## RuPtO4 in Cmmm, -2.4% biaxial strain in the (001) plane
PBEsol+DMFT results
maximum dynamically screened moment of a d shell in the paramagnetic state: 1.121 μB
maximum instantaneous local moment of a d shell: 1.772 μB

## Sr2ZrTiO6 in Pm
PBEsol+DMFT results
maximum dynamically screened moment of a d shell in the paramagnetic state: 0.026 μB
maximum instantaneous local moment of a d shell: 1.200 μB

## trigonal ZrMoSe$_3$Te in P3m1, trigonal
PBEsol+DMFT results
maximum dynamically screened moment of a d shell in the paramagnetic state: 0.000 μB
maximum instantaneous local moment of a d shell: 1.794 μB
m*/m$_{band}$: 1.002

## ZrHfNbN3 in P3m1
PBEsol+DMFT results
maximum dynamically screened moment of a d shell in the paramagnetic state: 0.115 μB
maximum instantaneous local moment of a d shell: 1.606 μB
m*/m$_{band}$: 1.055

## tetragonal Sc-Ti-Mn-Au compound Sc$_2$TiMnAu$_8$ in I4/mmm, tetragonal
PBEsol+DMFT results
maximum dynamically screened moment of a d shell in the paramagnetic state: 3.972 μB
maximum instantaneous local moment of a d shell: 4.052 μB

## hexagonal La-Rh-Zn compound LaRh$_2$Zn$_3$ in P6/mmm, hexagonal
PBEsol+DMFT results
maximum dynamically screened moment of a d shell in the paramagnetic state: 0.052 μB
maximum instantaneous local moment of a d shell: 1.072 μB
m*/m$_{band}$: 1.052

## B2 TiCo in Pm$\bar{3}$m, cubic, ε$_{biax}$ = +3% in the (110) plane
PBEsol+DMFT results
maximum dynamically screened moment of a d shell in the paramagnetic state: 0.513 μB
maximum instantaneous local moment of a d shell: 1.627 μB
m*/m$_{band}$: 1.747

## orthorhombic Sc-Ti-Ga-Co compound Sc$_3$Ti$_2$GaCo$_6$ in Immm, orthorhombic
PBEsol+DMFT results
maximum dynamically screened moment of a d shell in the paramagnetic state: 0.305 μB
maximum instantaneous local moment of a d shell: 1.606 μB
m*/m$_{band}$: 1.575

## cubic TiAsH in F$\bar{4}$3m, cubic
PBEsol+DMFT results
maximum dynamically screened moment of a d shell in the paramagnetic state: 0.172 μB
maximum instantaneous local moment of a d shell: 1.553 μB
m*/m$_{band}$: 1.199

## Ti2AlN in P63/mmc
PBEsol+DMFT results
maximum dynamically screened moment of a d shell in the paramagnetic state: 0.096 μB
maximum instantaneous local moment of a d shell: 1.552 μB
m*/m$_{band}$: 1.166

## monoclinic Ti$_4$As$_4$Te$_3$Se in C2, monoclinic
PBEsol+DMFT results
maximum dynamically screened moment of a d shell in the paramagnetic state: 0.016 μB
maximum instantaneous local moment of a d shell: 1.602 μB
m*/m$_{band}$: 1.090

## tetragonal V-Mn compound V$_2$Mn in I4/mmm, tetragonal
PBEsol+DMFT results
maximum dynamically screened moment of a d shell in the paramagnetic state: 0.121 μB
maximum instantaneous local moment of a d shell: 1.876 μB
m*/m$_{band}$: 1.232

## cubic RhSb (rhodium antimonide) in P2$_1$3, cubic
PBEsol+DMFT results
maximum dynamically screened moment of a d shell in the paramagnetic state: 0.000 μB
maximum instantaneous local moment of a d shell: 1.140 μB
m*/m$_{band}$: 1.080

## Co2AuIn in P4/mmm
PBEsol+DMFT results
maximum dynamically screened moment of a d shell in the paramagnetic state: 1.053 μB
maximum instantaneous local moment of a d shell: 1.625 μB
m*/m$_{band}$: 3.346

## FeB-type TiSi in Pnma, orthorhombic
PBEsol+DMFT results
maximum dynamically screened moment of a d shell in the paramagnetic state: 0.056 μB
maximum instantaneous local moment of a d shell: 1.639 μB
m*/m$_{band}$: 1.137

## tetragonal Mn-V-Al compound Mn$_2$VAl$_3$ in P4/mmm, tetragonal
PBEsol+DMFT results
maximum dynamically screened moment of a d shell in the paramagnetic state: 2.352 μB
maximum instantaneous local moment of a d shell: 2.819 μB

## tetragonal Pt-Pd-Zn-Hg compound Pt$_8$Pd$_2$ZnHg in I4/mmm, tetragonal
PBEsol+DMFT results
maximum dynamically screened moment of a d shell in the paramagnetic state: 0.115 μB
maximum instantaneous local moment of a d shell: 0.780 μB
m*/m$_{band}$: 1.044

## TiGa3N4 in Pm-3m
PBEsol+DMFT results
maximum dynamically screened moment of a d shell in the paramagnetic state: 0.286 μB
maximum instantaneous local moment of a d shell: 1.385 μB
m*/m$_{band}$: 1.456

## rhombohedral Ru$_2$CO in R3m, rhombohedral
PBEsol+DMFT results
maximum dynamically screened moment of a d shell in the paramagnetic state: 0.053 μB
maximum instantaneous local moment of a d shell: 1.627 μB

## Pd4PtAg4 in I4/mmm
PBEsol+DMFT results
maximum dynamically screened moment of a d shell in the paramagnetic state: 0.037 μB
maximum instantaneous local moment of a d shell: 0.645 μB
m*/m$_{band}$: 1.044

## tetragonal VGeP in P4/nmm, tetragonal, lattice parameters set to TaGeP values
PBEsol+DMFT results
maximum dynamically screened moment of a d shell in the paramagnetic state: 0.206 μB
maximum instantaneous local moment of a d shell: 1.885 μB
m*/m$_{band}$: 1.285

## cubic Ba-Ti-Ir-Ga compound BaTiIrGa in F$\bar{4}$3m, cubic
PBEsol+DMFT results
maximum dynamically screened moment of a d shell in the paramagnetic state: 0.121 μB
maximum instantaneous local moment of a d shell: 1.694 μB
m*/m$_{band}$: 1.163

## tetragonal Cs$_2$FeF$_5$ (cesium iron fluoride) in P4/mmm, tetragonal
PBEsol+DMFT results
maximum dynamically screened moment of a d shell in the paramagnetic state: 4.801 μB
maximum instantaneous local moment of a d shell: 4.819 μB

## Sc3CoIn2 in P4/mmm, +2.4% biaxial strain in the (110) plane, other dimensions held
PBEsol+DMFT results
maximum dynamically screened moment of a d shell in the paramagnetic state: 0.515 μB
maximum instantaneous local moment of a d shell: 1.496 μB
m*/m$_{band}$: 1.328